| compound | symmetry | system | method | electronic DOS in a window of about ±0.4 eV centered on the Fermi energy [states/eV per atom] |
|---|---|---|---|---|
| HfN4Nb2Zr | Pmm2 | 1/1 SL | GGA-PBEsol | 0.371 |